First-principles data

Within SevenNet-0 (machine-learned potential), a La_{Au}[0] center in AlAuLa [Imm2, no. 44] (supercell size: 24 atoms, reference: pure elements) is found to have a formation energy of 2.1 eV.
Within HSE, a V_{Ir}[0] center (4-fold site) in PtIr3Y2Si4 [P-4m2, no. 115] (30-atom host supercell) is found to have a density of states within about 0.4 eV of the Fermi level of 0.350 states/eV per atom.
A Ru_{Ti}[0] center in RuTiGe [Pnma, no. 62] (24-atom host supercell) was studied in r²SCAN, where its mean outward shift of the defect site's first shell of neighbours equals -0.035 Å and its largest shift of a host atom equals 0.336 Å.
Within HSE, Li4Sr2AsPH2 [Amm2] is found to have a hole mass (harmonic mean over directions) of 0.411 m_e and an energy of mixing from Li2SrAsH and Li2SrPH in the Cmcm structure of 1.553 meV/atom.
Within PET-OMat-S (machine-learned potential), Au8Cr [I4/mmm, no. 139] is found to have a lowest optical phonon at the zone centre (negative if imaginary) of 57.36 cm⁻¹.
The (101) surface plane of MoLu2O6 [I-42m, no. 121] (15.4 Å thick film) was studied in WC, where its electron affinity equals 3.2 eV.
Within LDA, the (11-20) surface of Rb2YScS4 [P-3m1] (9.8 Å film) is found to have an ionization potential of 4.4 eV.
Within EAM (force field), Ni4Pd [I4/m, no. 87] is found to have a lowest optical phonon at the zone centre (negative if imaginary) of 156.7 cm⁻¹.
Pd7SeTe8 [C2/m, no. 12] (middle one of the dopant pairs) was studied in GGA-PBEsol, where its density of states within about 0.4 eV of the Fermi level equals 0.527 states/eV per atom.
Within HSE, Zn2Cd4Se5Te [Cm, no. 8] is found to have a volume of 28 Å³/atom.
Within CAM-B3LYP, Sn2CdMgO6 [R3, no. 146] is found to have a computed band gap of 6.6 eV.
A Ga_{i}[0] center in Ga2Au3Y [P-1, no. 2] (supercell size: 24 atoms, reference: pure elements) was studied in PET-MAD-S 1.6 (machine-learned potential), where its formation energy equals 0.6 eV.
Within r²SCAN, a V_{Be}[0] center (site 2 of 4) in Zn3CdBe4Te8 [P3m1, no. 156] (48-atom host supercell) is found to have a mean outward shift of the defect site's first shell of neighbours of 0.068 Å and a largest shift of a host atom of 0.200 Å.
Within DD-RSH-CAM, a V_{Ni}[0] center in NiSr4O6 [R-3c, no. 167] (44-atom host supercell) (remark: doubtful) is found to have a computed widest gap near the Fermi level of 0.828 eV, a computed gap between filled and empty levels of 0.828 eV, a net spin moment of the cell of 4 μB and a largest spin moment on one atom of 1.282 μB.
PbSn3Pt12 [Im-3m, no. 229] was studied in PET-OMAD-S (machine-learned potential), where its volume equals 16 Å³/atom.
Within SevenNet-0 (machine-learned potential), the (100) surface plane of SnNi6Se2 [I4mm, no. 107] (7.3 Å thick film) is found to have a surface energy of 0.9 J/m2.
The (100) surface plane of Tl2CaBr4 [C2/m, no. 12] (12.2 Å thick film) was studied in HSE, where its mean distance to the nearest neighbour equals 2.986 Å, its distance between the film's outermost nuclei equals 10.35 Å and its shortest distance between two atoms equals 2.873 Å.
A Li_{Au} center (next to 9 Au and 3 Cu) in CuAu5 [P-62m, no. 189] (site fraction 1/30) was studied in r²SCAN, where its lattice constant a equals 4.949 Å, its lattice constant c equals 4.699 Å, its mean distance from the doped site to its 12 nearest neighbours equals 2.826 Å and its change in volume per atom equals -0.705 %.
Ni5Ge [Cmmm, no. 65] was studied in LDA, where its density of states within about 0.2 eV of the Fermi level equals 1.329 states/eV per atom, its spin polarisation near the Fermi level equals -20.08 % and its largest spin moment on one atom equals 0.126 μB.
Bi substituting for Nb in Nb4O5 [P42/nmc] (1 in 16) was studied in r2SCAN+SOC (remark: doubtful: it includes the strain energy of another functional's geometry), where its substitution energy equals 5.3 eV.
RbFr2Sb [P6_3/mmc, no. 194] was studied in r²SCAN, where its formation energy equals -0.5 eV/atom.
The (11-20) surface plane of Pb2CaTe3 [P-3m1, no. 164] (11.3 Å thick film) was studied in HSE, where its electron affinity equals 3.5 eV.
A neutral Cr vacancy in KFeCr2O8 [C2/m] (36-atom cell, from the pure elements) was studied in HSE (remark: not the ground state; doubtful: the cell isn't fully relaxed), where its formation energy equals 9.0 eV.
Within optB86b-vdW, a Te_{Se} center in zinc-blende MgSe [F-43m, no. 216] (site fraction 1/27) is found to have a computed widest gap near the Fermi level of 2.447 eV and a computed gap between filled and empty levels of 2.447 eV. Measurements on undoped MgSe (zinc blende, F-43m) find a band gap of 4.05 eV (300 K).
Within GGA-PBEsol, Ag2SrS2 [I4/mmm, no. 139] (remark: doubtful: it relaxed to a cell whose proportions differ from the given one's by over 8%) is found to have a bulk modulus of 69 GPa.
Within LDA, a Sb_{Te} center (site 1 of 2) in In3Sc2YTe6 [C2/m, no. 12] (site fraction 1/18) (remark: doubtful: it includes the strain energy of another functional's geometry) is found to have a substitution energy of 0.8 eV.
Within PBEsol+DMFT, Pt2CoW [Cmcm, no. 63] is found to have a largest lasting moment of a d shell in the paramagnet of 0.497 μB, a largest instantaneous moment of a d shell of 1.537 μB and a mass enhancement of the quasiparticles of 1.459.
Within r²SCAN, the (11-20) surface plane of Ni3Co4Ir [P3m1, no. 156] (5.1 Å thick film) is found to have a density of states within about 0.2 eV of the Fermi level of 0.904 states/eV per atom, a spin polarisation near the Fermi level of -66.23 % and a largest spin moment on one atom of 2.124 μB.
The (110) surface of In2SbTe [P4/mmm] (12.2 Å film) was studied in r2SCAN+D4, where its density of states within about 0.2 eV of the Fermi level equals 0.309 states/eV per atom.
Within r²SCAN, the (110) surface plane of ZnRh5Mg4 [P4/mmm, no. 123] (6.5 Å thick film) is found to have a work function of 4.4 eV.
Within r²SCAN, the (11-20) surface plane of Pd2La2SiAs [P-6m2, no. 187] (10.7 Å thick film) is found to have a density of states within about 0.2 eV of the Fermi level of 0.611 states/eV per atom.
Within vdW-DF2, a film, in (10-10) orientation, of AlZn2PdY4 (approx. thickness: 7 Å, orientation: {211} (parent cubic basis), substitution: Sn for outermost Al) is found to have a density of states within about 0.2 eV of the Fermi level of 0.879 states/eV per atom.